According to RPBE, Ni6TiW (001) (Pmm2) has a H adsorption energy (RPBE) of -0.54 eV, an E_ads of OH (RPBE) of -0.64 eV and an E_ads(H) − E_ads(OH) (RPBE) of 0.10 eV.
According to RPBE, Cu2Ni4P6Sr3 (011) (Immm) has a H adsorption energy (RPBE) of 0.02 eV, a S adsorption energy (RPBE) of -1.009 eV and a DFT-RPBE ΔΔE_ads(H − S) of 1.03 eV.
According to RPBE, Ag5CdMg4 (P4/mmm) has a H adsorption energy (RPBE) of 0.121 eV, an E_ads of CO (RPBE) of -0.23 eV and an E_ads(H) − E_ads(CO) (RPBE) of 0.35 eV.
At the RPBE level, AlTc3Y2 (0001) (R-3m) shows a H adsorption energy (RPBE) of -0.40 eV, a S adsorption energy (RPBE) of -2.86 eV and a DFT-RPBE ΔΔE_ads(H − S) of 2.46 eV.
According to RPBE, the (110) surface of B2 CoAl (Pm-3m) has a H adsorption energy (RPBE) of -0.59 eV, an E_ads of CO (RPBE) of -1.88 eV and an E_ads(H) − E_ads(CO) (RPBE) of 1.29 eV.
At the RPBE level, the (110) surface of Co9Ge4B2 (I-42m) shows a H adsorption energy (RPBE) of -0.47 eV.
According to RPBE, AuMgSb (F-43m) has a H adsorption energy (RPBE) of 0.15 eV.
According to RPBE, GaOTi3 (130) (Cmcm) has a H adsorption energy (RPBE) of -1.03 eV.
At the RPBE level, Mg2SeTe (11-20) (R3m) shows a H adsorption energy (RPBE) of 1.69 eV.
At the RPBE level, the (10-12) surface of Ti3ReRh2 (P-3m1) (slab: large) shows a H adsorption energy (RPBE) of -0.949 eV.
According to RPBE, Ir3O8Sr2 (100) (C2/m) (slab: large) has a H adsorption energy (RPBE) of -0.36 eV, an E_ads of CH3 (RPBE) of 1.17 eV and an E_ads(H) − E_ads(CH3) (RPBE) of -1.53 eV.
According to RPBE, the (010) surface of Ga3SbTe3 (Cm) (remark: relaxed again to a volume 12% larger than its try's) has a H adsorption energy (RPBE) of 0.60 eV.